formula  space group  method  calculated widest gap near the Fermi level [eV]  calculated gap between filled and empty levels [eV]
Cs2AgCuO4  Amm2  r2SCAN0  3.792  3.792
chalcopyrite magnesium germanium arsenide  -  LAK  1.571  1.571